A (110) slab of Nb2TeBr3 (C2/m) was studied in r2SCAN+D4, where its specific surface energy equals 0.2 J/m^2.